Crystal	Symmetry	System	Method	Remark	Result
Ru(10-11) slab with a single Ge-for-Ru substitution at 4.4 Å depth	-	-	r2SCAN+rVV10 on rescaled rev-vdW-DF2 geometries	the same calculation in rev-vdW-DF2 missed its lab check on pure metals	Ge_Ru defect formation energy with chemical potentials from solid Ge and solid Ru 0.18 eV
clean Si(001)-2×1 at an in-plane strain of −3.0%	-	reaction C (adatom) + Si (top layer) → C (top layer) + Si (adatom) (an adatom's exchange into the top layer), 2.22 nm² supercell	transition-state theory on r2SCAN+rVV10	not checked against measurements	log10 of the rate coefficient for crossing the barrier, in s⁻¹, at 400 °C 4.8; log10 of the rate coefficient for crossing the barrier, in s⁻¹, at 600 °C 6.7; log10 of the rate coefficient for crossing the barrier, in s⁻¹, at 800 °C 7.9; log10 of the rate coefficient for crossing the barrier, in s⁻¹, at 1000 °C 8.7
substitutional Ti on Si sites at the (112)[1-10] symmetric tilt grain boundary of C11b-MoSi2	-	1 solute atom per 0.82 nm²	PBEsol	not checked against measurements	Rice-Wang change in work of separation per solute atom, solute left in its as-cleaved position (negative if embrittling) 0.73 eV
amorphous indium zinc oxide with an atomic In:Zn ratio of 1:5	-	O atom (bonded to 1 In and 3 Zn; 3.78 Å from the defect) at an O vacancy holding one H (charge +1; as H on metal; the missing O was bonded to 4 Zn; nearest metals Zn at 2.0 Å, Zn at 2.1 Å, Zn at 2.2 Å, Zn at 2.6 Å and Zn at 3.6 Å)	HSE06 on r2SCAN geometries	such values missed their lab check; a learned potential made the glass; includes a lasting rearrangement of the glass	¹⁷O C_Q -2.44 MHz
diamond cubic Si	Fd-3m	C on Si's site next to N on Si's site, charge -1, C3v symmetry, local vibrational mode: the 2nd highest of 2, 2-fold degenerate	PBEsol at r2SCAN's lattice	-	harmonic wavenumber for a supercell of 64 lattice sites with single-k-point sampling 672 cm^-1
zinc blende GeSi	F-43m	Au-for-Ge substitution	DD-RSH-CAM	-	highest stable charge state 1 e
amorphous In-Ga-Zn oxide (In:Ga:Zn = 1:1:2)	-	Zn atom (bonded to 4 O; 3.84 Å from the defect) at interstitial H (charge -1; as H on metal; nearest metals Zn at 1.5 Å, In at 2.0 Å, In at 3.3 Å, Zn at 3.6 Å and In at 3.7 Å)	HSE06 on r2SCAN geometries	such values missed their lab check; a learned potential made the glass; usually not the lowest form at this charge; includes a lasting rearrangement of the glass	⁶⁷Zn C_Q 19.5 MHz
H-covered GaN(0001)	-	reaction CH3(g) + H* → CH4(g) (abstraction by a radical) at a surface Ga atom, H on three top atoms in four, 1.05 nm² cell	rev-vdW-DF2//r2SCAN+rVV10	not checked against measurements	binding energy before reaction (negative if bound) -0.92 eV; energy of reaction between isolated reactants and isolated products -1.30 eV; pre-desorption reaction energy, from separated reactants to adsorbed products -1.55 eV; energy cost of desorbing the gaseous product from the surface 0.25 eV
electron-attachment-induced cleavage of vapor-phase InH(OH) into neutral In(OH) and the atomic hydrogen anion	-	-	B2GP-PLYP-D3(BJ)//ωB97X-D3(BJ)	not checked against measurements	0 K thermochemical threshold energy 0.22 eV
a free-standing (11-20) film of 6 cation layers cut from α (corundum, R-3c) Al2O3	-	indexed on a 4.8 × 4.8 × 13.0 Å cell, with 1 × (O replaced by 2 F) on each face per 36 Å² cell	r2SCAN on r2SCAN+rVV10 geometries	not checked against measurements	surface energy σ (mean of both faces, relative to the crystal and free HF and H2O at 0 K) 0.81 J/m²; energy relative to the bulk α (corundum, R-3c) phase and free HF and H2O at 0 K 149.3 meV per cation; energy of the exchange reaction between the bare film and HF, evolving H2O, per O replaced by 2 F (negative if exothermic) -3.289 eV; abs. face-to-face vacuum-level offset 0.00 eV
single-layer SnSe with the SnS-type structure	-	ε_armchair = -2%, zigzag axis fixed, relaxed from a polar configuration	r2SCAN+rVV10	not checked against measurements	d_min(Sn–Se) for Sn with CN = 5 2.69 Å; maximum Sn-Se distance for Sn with 5 neighbors 3.27 Å
•Si≡(Ge,O,Si) dangling bond near the interface of the HfO2/SiO2/Si0.75Ge0.25(001) stack with the Si0.75Ge0.25 strained to Si	-	0.6 Å into the Si0.75Ge0.25 from interface 1, the upper (001) face of Si0.75Ge0.25 against SiO2, total charge 0, reaction: Si-H + NH3 → Si-NH2 + H2	HISS	one path at one site in one model; an end point may not be fully relaxed; more than one step, with one saddle converged; not checked against measurements	transition-state energy relative to the isolated neutral passivated site and gas-phase NH3 2.17 eV
CuAl2	I4/mcm	suspended (100)-oriented film, 1.1 nm in thickness,, atomic layers: 11, termination: Al on both faces, as-cut spacing to next Al layer: 1.09 Å, temperature: 300 K, transport direction: [001]	RPBE on rescaled r2SCAN geometries	not checked against measurements	Sharvin conductance per unit width with E_F shifted by -0.2 eV 14.9 G₀/nm; Sharvin conductance per unit width with E_F shifted by -0.1 eV 15.3 G₀/nm; Sharvin conductance per unit width with E_F shifted by +0.1 eV 14.5 G₀/nm; Sharvin conductance per unit width with E_F shifted by +0.2 eV 14.3 G₀/nm
single Li atom on a freestanding hexagonal-phase SiO2 bilayer, pristine	-	at the first-order saddle point of the penetration path	r2SCAN+rVV10	-	ΔE_def(sheet) 0.25 eV
free-standing brookite TiO2(100) slab with 6 cation layers	-	each surface loses 1 O per 28 Å² cell and gains 2 F per O lost, hkl referred to a 9.2 × 5.4 × 5.1 Å cell	r2SCAN+rVV10	not checked against measurements	⟨M–O⟩ bond length of 3-coordinated surface O atoms 1.95 Å; Bader partial charge averaged over surface oxygen atoms bridging 3 cations -1.15 e
YCu2Sn2	P4/nmm	at the r2SCAN equilibrium geometry	r2SCAN + Boltzmann transport with a constant mean free path	not checked against measurements	three-axis average of the transverse orbital MR at a field-mean free path product of 100 T nm 4.5 %; three-axis average of the transverse orbital MR at a field-mean free path product of 1000 T nm 73 %; longitudinal orbital magnetoresistance Δρ/ρ at Bℓ = 100 T nm, averaged over three axes 2.8 %; longitudinal orbital magnetoresistance Δρ/ρ at Bℓ = 1000 T nm, averaged over three axes 34 %
a-SiO2 (4.1 OH/nm²)	-	reaction C5H9O2* + H2O → tBuCOOH + OH* at a full inhibitor layer of pivalic acid (bound by tBuCOOH + OH* → C5H9O2* + H2O; 2.8 per nm²), surface cell area 1.45 nm²	ωB97M-V//r2SCAN+rVV10	r2SCAN+rVV10 missed its lab check on layers' densities and losses; one patch of a glass that a learned potential made; the slab has a lower form	E(adsorbed products) − E(separated reactants) -0.31 eV; ΔE, separated reactants → separated products 0.36 eV; reaction energy for desorption of the gaseous product 0.68 eV
reaction Ti(CH3CH(CH3)O)(NH3)* → Ti(CH3CH(CH3)O)(NH2)* + H* on N/Ti-terminated TiN(100)	-	-	harmonic transition-state theory on rev-vdW-DF2	this method missed its lab check on barriers; the barrier may be too low, as DFT didn't follow the whole path	decadic logarithm of the forward rate coefficient in s⁻¹ at 200 °C 10.0; decadic logarithm of the forward rate coefficient in s⁻¹ at 300 °C 10.4; decadic logarithm of the forward rate coefficient in s⁻¹ at 400 °C 10.7; log10(k_rev/s⁻¹) at 300 °C, per site at unit coverages 2.7
first intermediate in the aqueous cleavage of the Si-N bond of Si(NH2)3-NHSiH3 (a cluster model of silicon nitride) by HF with H3PO4	-	3 further explicit waters, etchant at 1 mol/L, its parts already together, associative path; at this point: adduct	ωB97M-V/SMD//B3LYP-D4	-	Wiberg bond index (WBI) for the Si-N bond to the departing group 0.82; intrinsic atomic orbital (IAO) charge on the Si center 1.80 e; IAO atomic charge on the departing N atom -1.17 e; Wiberg bond index (WBI) for the new Si-F bond 0.49
a bilayer of WSSe (S-W-Se from the bottom) on WSSe (Se-W-S from the bottom) sliding from AbA BcB to AbA CaC stacking	-	sites lettered from the bottom, anions in capitals	rev-vdW-DF2	not checked against measurements	in-plane lattice parameter a constrained to the monolayer value 3.234 Å; Δ(V_vac,top − V_vac,bottom) 145.8 mV; half the magnitude of the change in 2D out-of-plane polarization on switching 0.645 pC/m; monolayer 2D elastic constant C11 137.3 N/m; monolayer 2D elastic constant C12 26.4 N/m
RuAl6	Cmcm	-	rev-vdW-DF2	has imaginary modes	ω_max (no LO–TO splitting) 436 cm^-1; E_ZPE 0.042 eV atom⁻¹; molar vibrational entropy at 298 K (per mole of formula units) 188.0 J/(mol K)
one Ar atom on free-standing graphene with a six-atom hole (one ring) whose 6 rim atoms are replaced by O	-	-	r2SCAN+rVV10	-	zero-point contribution to the permeation TS energy with respect to the isolated gas-phase species 0.021 eV
InGaZnO4	P2/m	vacant O site adjacent to a Sn-for-Ga substitution, ordered cation arrangement, O site bonded to 2 Ga and 2 Zn at 1.99 Å on average, net magnetization 1 μB (q = +2), 0 μB (q = +1)	HISS	one charge is never the lowest (negative U); the pair isn't bound at some charges; such values missed their lab check	FWHM at 0 K of the luminescence from electron capture by a centre of charge +2 0.45 eV
m-HfO2	-	H at an interstitial site adjacent to a Si-for-Hf substitution, charge 0, spin 1/2, about C1 symmetry, nucleus: O with 1 Si at 1.64 Å and 2 Hf at 2.11 to 2.21 Å, 1.64 Å from the atom with the most spin	PBEsol on HSE06 geometries	this charge is never the stable one	isotropic hyperfine parameter a for ¹⁷O -41.3 MHz; axial component of the ¹⁷O hyperfine tensor, (A∥ − A_iso)/2 -8.13 MHz; e²qQ/h for ¹⁷O -2.96 MHz; Voronoi spin population of the atom 0.049 electrons